Calculated properties

SrCdO₂ (R-3m) / PET-OMAD-S (machine-learned potential) (remark: without LO-TO splitting) / highest optical phonon frequency at Γ 427 cm-1
NaLiH₄O₂BrI (Pm), at p = 4 GPa / DFT (PBEsol) (remark: without LO-TO splitting) / highest optical phonon frequency at Γ 3335 cm-1
MgScRh (I4mm) / DFT (PBEsol) (remark: without LO-TO splitting) / highest optical phonon frequency at Γ 313 cm-1
PbSn₂ZnTe₄ (C2/m), fixed CdSn₂ZnTe₄ cell / r2SCAN meta-GGA (remark: without LO-TO splitting) / highest optical phonon frequency at Γ 131 cm-1
SnGe5Si2 (Cmm2), +4.5% biaxial strain in the (001) plane, other dimensions held / PET-OMat-S (machine-learned potential) (remark: without LO-TO splitting) / highest optical phonon frequency at Γ 330 cm-1
In₂Ga₂N₃As (P3m1) / PET-MAD-S 1.6 (machine-learned potential) (remark: without LO-TO splitting) / highest optical phonon frequency at Γ 647 cm-1
CdSnPAs (I2₁2₁2₁), +2% equibiaxial strain in (100) / N12 (remark: without LO-TO splitting) / highest optical phonon frequency at Γ 318 cm-1
K₂TeCl₄ (I4/mmm) / SevenNet-l3i5 (machine-learned potential) (remark: without LO-TO splitting) / highest optical phonon frequency at Γ 277 cm-1